Computed values

RPBE gives Zn diffusion along the coincidence interface of Ru(0001) with Si-terminated 3C-SiC(111) (matched at 4:3 surface cells, rotated by 30°, SiC strained by 1.4% and 1.4%) (remark: the same calculation in r2SCAN missed its lab check; an idealized interface) an E(substitutional Zn) − E(most stable Zn state there) of 0.00 eV, an energy of the Zn–vacancy complex on Ru sites above the most stable Zn configuration there of 1.76 eV and a ΔE of the Zn interstitial or interstitialcy vs. the most stable Zn configuration there of 2.87 eV.
BEEF-vdW on rev-vdW-DF2 geometries gives an ordered monolayer of the thiol C6HF5S (R-SH → RS* + H*, R = pentafluorophenyl, H* on a surface anion) on uncoated AlN(10$\bar{1}$0) substrate (remark: not checked against measurements; a small difference, which magnifies errors) an incremental reaction energy per added molecule (2.59 → 3.24 nm⁻², negative if exothermic) of -2.8 eV and an incremental reaction energy per added molecule (3.24 → 4.32 nm⁻², negative if exothermic) of -1.8 eV.
optB88-vdW//rev-vdW-DF2 predicts that atomic I adsorbed on δ-Ni$_{2}$Si(100) (indexed with b < a < c, Ni termination) pre-dosed to 2.9 CH$_{2}$CHCH$_{2}$ per nm² (1.05 nm² cell) (remark: the same calculation in rev-vdW-DF2 missed its lab check on clean surfaces; the layer rearranges into a higher form than its reference, and a lower one may exist) has an adsorbate binding energy (negative = attractive) of -2.59 eV and a shift in adsorption energy vs. the clean surface (positive if weaker) of 0.47 eV.
r2SCAN-D4/SMD//B3LYP-D4 with 12 explicit outer waters predicts that the aqueous equilibrium [MoO2(C3H3O4)2(H2O)] ⇌ [MoO2(C3H2O4)(C3H3O4)(H2O)]⁻ + H⁺ (ligand, in any protonation state: malonate) (remark: the same calculation in ωB97M-V/SMD missed its lab check; the method's mean absolute error on like measurements is 2.6 log units; a species often fell apart among outer waters) has a pKa (25 °C) of 2.4.
HSE06 on r2SCAN geometries gives a Zn atom (bonded to 4 O at 1.86 to 2.22 Å) in a-GaZnO (Ga:Zn = 1:5) (defect-free, quenched sample 5) (remark: such values missed their lab check; a learned potential made the glass) a ⁶⁷Zn NMR quadrupolar coupling parameter C_Q of -42.4 MHz.
r2SCAN+rVV10 predicts that a surface N atom (bonded to 5 Ti, and to Si of the adsorbate; level with the adsorbate-free surface's top heavy atom) beside the adsorbed product of the step SiH3* → SiH2* + H* (earlier: SiH3(NiPr2) dissociates at its bond to NiPr2) on bare TiN (100) substrate (coverage 0.86 per nm²) (remark: the product may have lower forms) has a distance from N to its nearest bonded Ti neighbour of 2.14 Å, a maximum N–Ti bond length of 2.24 Å and a N(surface)-Si(adsorbate) bond distance of 1.81 Å.
r2SCAN + harmonic transition-state theory gives Ar$_\text{i}$ migration in IrAl (space group Pm$\bar{3}$m, cubic) (remark: not checked against measurements; the real crystal is probably full of vacancies, unlike this ideal one; the small cell strains the interstitial, raising its energy; the small cell strains the saddle, raising its energy; most of the impurity would be trapped at vacancies, so a measured diffusivity would be lower) a log10 of the diffusion coefficient in m²/s at 100 °C of -13.0, a log10 of the diffusion coefficient in m²/s at 400 °C of -10.3, a log10 of the diffusion coefficient in m²/s at 800 °C of -9.1, an effective activation energy of diffusivity, −k$_{B}$ d(ln D)/d(1/T), at 400 °C of 0.44 eV and a log10 of the diffusion pre-exponential factor D$_{0}$ (m²/s) at 400 °C of -7.0.
ωB97M-V/SMD//B3LYP-D4 with 12 explicit outer waters and a learned potential's vibrations gives the aqueous conversion of [Cu(C3H4N2)3(H2O)2]²⁺ (square pyramidal, doublet, ligand bound by 3 ring N, protonated at ring N ×3) to [Cu(C3H4N2)3(H2O)3]²⁺ (octahedral, doublet, ligand bound by 3 ring N, protonated at ring N ×3) (balanced by liquid water; ligand, in any protonation state: imidazole) (remark: not checked against measurements; unsure by about 10 kJ/mol) a standard ΔG at 25 °C of 6.0 kJ/mol.
PBEsol on r2SCAN+rVV10 geometries gives a polar o-phase (Pca21) ZrO$_{2}$ (011) film with 6 layers of metal ions and vacuum on both sides (polar axis c, with 3 H2O taken up on each face and 1 × (H⁺ taken off on the positive face and H⁺ added on the negative face) per 38 Å² cell) (remark: not checked against measurements) a surface energy (mean of both faces, relative to the crystal and free H2O at 0 K) of -0.2 J m⁻² and an E$_{form}$ from bulk monoclinic P21/c and free molecular H$_{2}$O at 0 K of -42.6 meV per cation.
PBEsol ΔSCF on r2SCAN+rVV10 geometries predicts that a C atom (in C4H11NSi; bonded to 2 H, N and C) of reacted SiH3(NEt2) (split into C4H11NSi (on Mo) and 2 × H (on Mo)) on bare (110)-oriented molybdenum surface (coverage 0.89 per nm²) (remark: its lab check passed, but had no case like this; other products may be lower) has a C 1s core-level binding energy (CLBE, Fermi-level reference, aligned to one measured peak) of 285.83 eV.
r2SCAN+rVV10 predicts that a 3-atom Ag cluster on hydroxylated monoclinic HfO$_{2}$($\bar{1}$11), with 2.3 terminal OH and 2.3 bridging OH per nm² (lowest heaped or upright form) has a shortest Ag-Ag bond length in the cluster of 2.58 Å, a nearest-neighbor distance to a surface O atom of 2.27 Å, a total Bader charge of the cluster of 0.07 e, a Σm_Hirshfeld over the cluster atoms (spin only) of 0.7 μB and a metal–support adhesion energy of the whole cluster, with the free cluster held in its adsorbed shape (positive if bound) of 2.07 eV.
DFT-HSE06 predicts that Ga$_\text{Si}$-K$_\text{i}$ in low quartz (SiO$_{2}$) (charge +1, spin 1/2, about C1 symmetry, nucleus: K with 8 O at 2.42 to 3.07 Å, part of the defect, 3.27 Å from the atom with the most spin) (remark: HSE06, which gave the structure, may spread the hole too far; the isotropic part lacks core polarization) has a ³⁹K isotropic hyperfine parameter a of -0.21 MHz and a b for ³⁹K (A∥ = a + 2b) of 0.06 MHz.
RPBE//rev-vdW-DF2 gives the reaction SiHI3* → SiI3* + H* on Si-terminated ZrSi2(021) (axes c < a < b) (remark: not checked against measurements) a reaction energy with each species adsorbed separately of -1.31 eV.
harmonic transition-state theory on r2SCAN+rVV10//rev-vdW-DF2 gives the reaction cyclo[CCHCHCHCH]* → cyclo[CCCHCHCH]* + H* on Si/Ti-terminated Ti5Si3(0001) (remark: the same calculation in rev-vdW-DF2 missed its lab check on barriers; run without spin, with rev-vdW-DF2's change with spin added; the program warned about an electronic state) a log10 of the forward rate coefficient in s⁻¹ at 200 °C of 10.7, a log10 of the forward rate coefficient in s⁻¹ at 300 °C of 11.1, a log10 of the forward rate coefficient in s⁻¹ at 400 °C of 11.4 and a log10(k$_{rev}$/s⁻¹) at 300 °C, per site at unit coverages of -4.3.
DFT-r2SCAN gives Cr$_\text{i}$ in InAl$_{3}$As$_{4}$ (space group P$\bar{4}$3m, cubic) (an ordered alloy) a Bader charge on Cr for defect charge state q = +2 of 0.88 e and a Bader charge on Cr for defect charge state q = +1 of 0.71 e.
r2SCAN-D4//ωB97X-D3(BJ) gives the gas-phase oxidative addition TaHCp2 + GeH4 → TaH2(GeH3)Cp2 (remark: the same calculation in ωB97M-V missed its lab check on transition metals' reaction enthalpies; strong spin-orbit coupling is left out) a ΔH$_{r}$(T = 298 K) of -151.5 kJ/mol.
optB88-vdW//rev-vdW-DF2 gives the reaction IrO(CH2CHCHCH2)* → Ir(CH2CHCHCH2)* + O* on Ir(100) (remark: the same calculation in rev-vdW-DF2 missed its lab check) a barrier height from the adsorbed reactant to the transition state of 0.64 eV.
TASK predicts that Al on Ga's site near the interface of amorphous Al2O3 on amorphous InGaZnO4 (0.3 Å into the amorphous InGaZnO4 from interface 2, at a site bonded to 5 O) (remark: one site in one model; the glass itself may hold the carrier; involves a charge at which the stack's own anions bond to each other; not converged with the cell's size; the same calculation in HSE06 missed its lab check) has a +2/0 CTL referenced to the VBM of amorphous InGaZnO$_{4}$ of 0.17 eV.
harmonic transition-state theory on r2SCAN+rVV10//rev-vdW-DF2 predicts that the loss of one H atom from adsorbed (CH3)2NNH2 to the Rh(111) surface, leaving CH3N(CH2)NH2* and H*, at a chlorine precoverage of 6.0 atoms per nm² (A = 1.01 nm²) (remark: the same calculation in rev-vdW-DF2 missed its lab check on clean surfaces' barriers; any barrier to entering the layer is left out; the slab's lower magnetic state isn't used; may be too fast, as any rise to the separated fragments isn't counted) has a log10 of the reactive sticking probability at 300 °C, assuming no blocking by the layer of 0.0.
LAK on r2SCAN geometries predicts that heavily doped SiGe (F-43m) with 3.12% substitution of Si by O ([O] = 7.3×10²⁰ cm⁻³) (ordered alloy, periodic array of neutral dopants, at the undoped r2SCAN lattice, site symmetry 3m, no spin-orbit coupling) (remark: not checked against measurements; another form is close in energy, and other methods may prefer it; other states lie between the host-like edges) has a computed dopant-induced band-gap change ΔE$_{g}$ between host-derived band edges of 0.195 eV.
harmonic transition-state theory on rev-vdW-DF2 predicts that the surface reaction CHCHCHCHCCH(ads) + O(ads) → CHCCHCHCCH(ads) + OH(ads) on W(110) (remark: this method missed its lab check on barriers) has a log10 of the forward rate coefficient in s⁻¹ per surface site at 200 °C, for unit coverages of the reactants of -3.5, a log10 of the forward rate coefficient in s⁻¹ per surface site at 300 °C, for unit coverages of the reactants of -0.5, a log10 of the forward rate coefficient in s⁻¹ per surface site at 400 °C, for unit coverages of the reactants of 1.6 and a log10(k$_{rev}$/s⁻¹) at 300 °C, per site at unit coverages of 1.0.
r2SCAN with HSE06 band edges gives Pt$_\text{Si}$ in HfSiO$_{4}$ (space group I4$_{1}$/amd, tetragonal) (in the growth that favours it most, with chemical potentials relative to the elements of 0 eV for Pt and -7.1 eV for Si) (remark: an unsure finite-size correction; not checked against measurements) an energy of formation for net charge -4 with the electron chemical potential at the VBM of 21.59 eV.
r2SCAN+rVV10 predicts that Zn-Ti co-doped wurtzite AlN with 16.7% Zn and 16.7% Ti on the cation sites ((0001) film at 0% biaxial strain, one quasi-random Al32Zn8Ti8N48 cell, lowest unconstrained path found for polarization reversal in 48 formula units) has a transition-state volume per cation of 22.04 Å³, a c/a at the transition state of 1.607 and a computed bandgap energy (at the transition state) of 1.4 eV.
RPBE//rev-vdW-DF2 gives the reaction SiH3CH3* → CH3* + SiH3* on Si-terminated TaSi2(10-12) precovered with 7.9 CH3 per nm² (1.53 nm² cell) (remark: the layer has a lower arrangement that the search missed; the barrier may be too high, as the path starts above the reactants' lowest state; the surface itself rearranges; counts from the reactant's rearranged layer; the top may be too high, as its layer is in a higher form than the reactant's; further bonds break past the saddle) an E$_{TS}$ relative to the gas-phase reactant of 3.26 eV.
DFT-r2SCAN gives Br migration by the interstitial mechanism in TaC (space group Fm-3m) (at rest Br takes a site of C and pushes that atom out) (remark: not checked against measurements; the small cell strains the interstitial, raising its energy; the small cell strains the saddle, raising its energy; a lower path may have been missed) an activation barrier for 3D migration neglecting zero-point vibrational energy of 4.60 eV and a zero-point-corrected energy barrier to three-dimensional migration of 4.60 eV.
DFT-r2SCAN predicts that a Ga atom (bonded to 5 O; 2.29 Å from the defect) at interstitial H (charge -1; as H on metal; nearest metals In at 1.8 Å, Ga at 2.3 Å, In at 2.9 Å, In at 2.9 Å and In at 3.7 Å) in a-In–Ga–Zn–O with cation ratio In:Ga:Zn = 10:1:1 (remark: not checked against measurements; a learned potential made the glass; usually not the lowest form at this charge; without the cell's charged background, about 0.2 eV higher per unit of positive charge; with the core hole its sign may differ) has a Ga 1s binding energy shift in the initial-state approximation, relative to the Ga mean in the pristine film of -0.15 eV and an initial-state gallium 1s core-electron binding energy minus that of the same atom without the defect of -0.04 eV.
r2SCAN+rVV10 predicts that h-BN monolayer (free-standing) with a four-atom hole from one N and its three neighbours, 6 rim atoms each holding one H, plus one Br atom (at the transition state for passing through) has a guest harmonic frequency ω (highest mode, sheet held rigid) of 180 1/cm and a 2nd highest harmonic wavenumber of the guest with the sheet frozen of 162 1/cm.
transition-state theory on r2SCAN+rVV10 predicts that the reaction GeH3SiH3(g) → GeH2SiH3* + H* (dissociative adsorption) at neighbouring atoms of two dimers in one row (bare Si and bare Si) on adsorbate-free Si(001)-(2 × 1) (2.36 nm² cell) (remark: this method missed its lab check on barriers) has a log10 of the reaction rate per free site (s⁻¹) from the gas phase at 1 Torr and 400 °C of 4.1, a log10 of the reaction rate per free site (s⁻¹) from the gas phase at 1 Torr and 600 °C of 3.3, a log10 of the reaction rate per free site (s⁻¹) from the gas phase at 1 Torr and 800 °C of 2.9, a log10 of the reaction rate per free site (s⁻¹) from the gas phase at 1 Torr and 1000 °C of 2.6, a base-10 logarithm of the forward reaction rate constant (s⁻¹) from the adsorbed complex at 400 °C of 10.2 and a base-10 logarithm of the forward reaction rate constant (s⁻¹) from the adsorbed complex at 600 °C of 10.5.
ωB97M-V/SMD//B3LYP-D4 predicts that the first intermediate of Si–Ge bond scission in Si(GeH$_{3}$)$_{3}$-GeH$_{3}$ (SiGe cluster model) by aqueous NH$_{2}$O⁻ (3 further explicit waters, etchant at 1 mol/L, associative path; at this point: adduct) has a Si-Ge Wiberg bond order (bond to the leaving group) of 0.94, an IAO net charge q(Si) of the central atom of 0.37 e, a leaving-germanium IAO charge of 0.19 e and a Si-O WBO (newly formed bond) of 0.38.
optB86b-vdW on r2SCAN geometries gives Co$_\text{C}$ in HfC (space group Fm$\bar{3}$m, cubic) (rich limits set by the pure elements or spontaneous vacancies, ignoring other compounds) (remark: not checked against measurements) a heat of solution of bulk cobalt at the Hf-rich limit of 3.38 eV and a heat of solution of bulk cobalt at the C-rich limit of 4.80 eV.
HSE06 + transition-state theory with r2SCAN prefactors gives an O vacancy in amorphous InGaZnO4 of low density (5.53 g/cm³) (168-atom sample no. 3) (remark: a learned potential made the glass; not checked against measurements; corrected for the glass's own relaxation) an Arrhenius pre-exponential of the diffusivity as log10(D$_{0}$ in cm²/s), q = +2, T = 100–400 °C of -1.6.
LAK on r2SCAN geometries predicts that SiGe (F-43m) with S on 3.12% of the Si sites (7.3×10²⁰ cm⁻³) (ordered alloy, periodic array of neutral dopants, at the undoped r2SCAN lattice, site symmetry -43m, no spin-orbit coupling) (remark: not checked against measurements; another form is close in energy, and other methods may prefer it; its carriers are neither clearly free nor bound) has a L-valley energy relative to the conduction band minimum in the undoped host of 0.451 eV.